DFT results

According to r2SCAN-D4//rev-vdW-DF2, the sublimation 1/2 Yb2(dme)2(C3HF6O)6(s) → YbC13F18H13O5(g) (C3HF6O has SMILES [O-]C(C(F)(F)F)C(F)(F)F) (molecular solid, space group P21/c, 2 f.u. per primitive cell, ordered approximation to the disordered crystal) (remark: the same calculation in rev-vdW-DF2 missed its lab check on differences between like compounds) has a static sublimation energy (no vibrations) of 181.1 kJ/mol and a sublimation enthalpy at 298 K (estimated as the static energy minus 2RT) of 176.1 kJ/mol.
At the HSE06 ΔSCF on r2SCAN geometries level, Al-site Zr next to Al-site Ga (ZrAl–GaAl) in α-aluminium oxide in R-3c (charge +1, atom: O with 2 Al at 1.87 to 1.88 Å, 1 Ga at 2.10 Å and 1 Zr at 2.14 Å, 2.1 Å from the defect) (remark: such values missed their lab check) shows a core-level O 1s binding-energy shift (relative to the perfect crystal) of 0.31 eV.
According to PBEsol ΔSCF on r2SCAN+rVV10 geometries, an O atom (in CO; bonded to C) of the adsorbed product of the step Ni(CO)4 → Ni(CO)3* + CO* on clean Rh(111) surface (areal coverage of 1.01 per square nanometer) (remark: its lab check passed, but had no case like this; the product may have lower forms) has a core-level O 1s binding energy (from the Fermi level, calibrated to one measured line) of 530.43 eV.
At the DFT-r2SCAN level, an O atom (bonded to 1 In and 2 Ga; 2.78 Å from the defect) at an O vacancy holding one H (charge +1; as H on metal; the missing O was bonded to 1 In and 3 Ga; nearest metals Ga at 1.9 Å, Ga at 1.9 Å, Ga at 2.4 Å, In at 2.7 Å and Ga at 3.2 Å) in amorphous ternary oxide containing indium and gallium in a mole ratio of 1 to 2 (remark: not checked against measurements; a learned potential made the glass; without the cell's charged background, about 0.2 eV higher per unit of positive charge; with the core hole its sign may differ) shows an initial-state O 1s binding-energy shift (relative to its element's mean in the defect-free film) of 0.01 eV and an initial-state O 1s binding-energy shift (relative to the same atom without the defect) of -0.06 eV.
According to RPBE, Hf diffusion along the coincidence interface of Ru(0001) with Ti-terminated TiN(111) (matched at 16:13 surface cells, rotated by 13.9°, TiN strained by 0.3% and 0.3%) (remark: the same calculation in r2SCAN missed its lab check; an idealized interface) has a segregation energy from its most stable site in bulk Ru (negative if bound) of -0.27 eV.
According to DD-RSH-CAM, Hf-site K (KHf) in monoclinic hafnium dioxide in P2_1/c has a displacement of the K atom from the lattice site (charge +1) of 0.30 Å.
At the harmonic transition-state theory on optB88-vdW//rev-vdW-DF2 level, the decomposition of SiF2I2* into SiFI2* and F* over Si/Ti-terminated TiSi2(131) in the C54 phase (lattice constants ordered a < b < c) (remark: the same calculation in rev-vdW-DF2 missed its lab check on barriers; it probably has a faster way to split; only an estimate, as no saddle converged; a reactant or product has no intact minimum) shows a log10 of the backward rate constant in s⁻¹ (300 °C, per site at unit coverages) of -5.1.
At the r2SCAN ΔSCF level, a H interstitial next to Ga-site In (H_i–In_Ga) in hexagonal gallium mononitride (charge -1, atom: N with 3 Ga at 1.89 to 1.95 Å and 1 In at 2.14 Å, 2.1 Å from the defect) (remark: such values missed their lab check) shows a core-level N 1s binding-energy shift (relative to the perfect crystal) of -1.01 eV, an initial-state part of the N 1s shift (relative to the perfect crystal) of -0.96 eV and a final-state (screening) part of the N 1s shift (relative to the perfect crystal) of -0.05 eV.